DFT results

With HSEsol, we obtain for monoclinic NbPt3Ru6Ta2 (C2/m, No. 12) (external pressure of 4 GPa) a mean density of states in a window of roughly ±0.4 eV centred on EF of 0.458 states/eV per atom.
With DFT-PBEsol, we obtain for magnetite (iron(II,III) oxide) (Fd-3m, No. 227) (-3% uniaxial strain parallel to [001]) a mean density of states in a window of roughly ±0.4 eV centred on EF of 0.859 states/eV per atom, a near-EF spin polarization of -92.25 % and a maximum spin magnetic moment on a single atom of 3.161 μ_B. Experiment gives unstrained Fe3O4 (Fd-3m) an ordered moment of 3.82 μB (single crystal, for Fe, 298 K, A (tetrahedral) site, 1.2% Ti, room temperature uncertain).
With DFT (r2SCAN), we obtain for HfPt (P4/nmm) a mean density of states in a window of roughly ±0.4 eV centred on EF of 0.714 states/eV per atom.
With DFT (r2SCAN), we obtain for orthorhombic Ga5InNPSb4 (Pmm2, No. 25) a mean density of states in a window of roughly ±0.4 eV centred on EF of 0.054 states/eV per atom.
Calculations on PbGe3Te8 (P422) with hybrid DFT (HSE06) yield a mean density of states in a window of roughly ±0.4 eV centred on EF of 0.148 states/eV per atom and a largest normal-mode wavenumber at the simulation cell's Brillouin-zone center of 178.1 cm-1.
With HISS, we obtain for Mg6Ga3Si2Ge (C2) (-2.4% biaxial strain in the (001) plane, other dimensions held) a mean density of states in a window of roughly ±0.4 eV centred on EF of 0.146 states/eV per atom, an E_strained − E_unstrained of 12.85 meV/atom and a half-trace of the in-plane stress tensor (compression negative) of -4.677 GPa.
With HSE12s, we obtain for tetragonal Hf3Se2 (I4/mmm, No. 139) a mean density of states in a window of roughly ±0.4 eV centred on EF of 0.268 states/eV per atom.
With r²SCAN+SOC, we obtain for Sr2Ag6AlGa3 (P-6m2) (remark: doubtful) a mean density of states in a window of roughly ±0.4 eV centred on EF of 0.407 states/eV per atom.